First-principles data

| compound | system | functional | remark | result |
|---|---|---|---|---|
| H–H bond cleavage (H2* → 2 H*) on Mo(110) at a Cp precoverage of 2.3 per nm² | 1.75 nm² cell | rev-vdW-DF2 | this method missed its lab check on clean surfaces' barriers | reverse activation barrier from the separately adsorbed products 0.96 eV; energy of the transition state relative to the gas-phase reactant -0.42 eV |
| reaction CH4* → CH3* + H* on Al-terminated θ-CuAl2(001) precovered with 8.2 CH3 per nm² | 1.46 nm² cell | RPBE//rev-vdW-DF2 | the surface itself rearranges; the layer rearranges into a higher form than its reference, and a lower one may exist | reverse activation barrier from the separately adsorbed products 1.37 eV |